LAK ΔSCF on r2SCAN geometries predicts that a W atom (bonded to 1 O at 2.16 Å and 8 W at 2.63 to 3.20 Å; 3.2 Å from the defect's centre; in the electrode's outer plane) at a W vacancy (in the electrode's outer plane) in a stack of amorphous SiO2 between W(110) electrodes with 1.8 more O per nm² (remark: atoms' shifts narrowly missed their lab check; one small model of the interface; the stack has a lower, rebuilt form) has a W 4f7/2 BE (vs. EF, calibrated to one measured line) of 30.94 eV and a W 4f binding energy shift with respect to the average peak position within the electrode without the defect of -0.24 eV.
r2SCAN ΔSCF on r2SCAN+rVV10 geometries predicts that a surface W atom (bonded to 10 W, and to Cl of the adsorbate; level with the adsorbate-free surface's top heavy atom; one of 7 alike) beside reacted NbCl5 (split into Cl2Nb (on W) and 3 × Cl (on W)) on bare W(110) (coverage 0.88 per nm²) (remark: its lab check passed, but had no case like this; other products may be lower) has a W 4f7/2 core-level binding energy relative to EF (calibrated against one experimental peak) of 31.26 eV, a XPS chemical shift of W 4f7/2 from the substrate component of -0.13 eV, a W 4f7/2 XPS shift due to initial-state effects, measured from the substrate's own peak of 0.02 eV and a relaxation contribution to the W 4f7/2 chemical shift with respect to the substrate peak of -0.15 eV.
HSE06 ΔSCF on r2SCAN+rVV10 geometries predicts that a W atom (in C5O5W; bonded to 5 C, and to O of the surface) of the adsorbed product of the step W(CO)6 → W(CO)5* + CO on hydroxylated α-Al2O3(0001) surface with 15.3 bridging OH groups per nm² (areal coverage of 0.73 per square nanometer) (remark: its lab check passed, but had no case like this; its calibration, in a metal, may not carry over; the product may have lower forms; less sure for a transition metal in a compound) has a W 4f7/2 BE (vs. E_vac of the adsorbate-free surface, one-point calibration to experiment) of 35.88 eV.
HSE06 ΔSCF on r2SCAN+rVV10 geometries gives a W atom (in C5O5W; bonded to 5 C, and to Ge of the surface) of reacted W(CO)6 (split into C5O5W (on Ge) and CO (on Ge)) on adsorbate-free Ge(100) with buckled Ge-Ge dimers in a p(2×2) arrangement (areal coverage of 0.78 per square nanometer) (remark: its lab check passed, but had no case like this; its calibration, in a metal, may not carry over; other products may be lower; less sure for a transition metal in a compound) a W 4f7/2 BE (vs. E_vac of the adsorbate-free surface, one-point calibration to experiment) of 35.63 eV.
r2SCAN ΔSCF on r2SCAN+rVV10 geometries predicts that a W atom (bonded to 5 Cl, and to 4 Co of the surface) of intact adsorbed WCl5 on pristine Co(0001) (areal coverage of 1.19 per square nanometer) (remark: its lab check passed, but had no case like this; its calibration, in a metal, may not carry over; about the mean of a spin-split line; may include a change of magnetic state; less sure for a transition metal in a compound) has a W 4f7/2 core-level binding energy relative to EF (calibrated against one experimental peak) of 32.01 eV.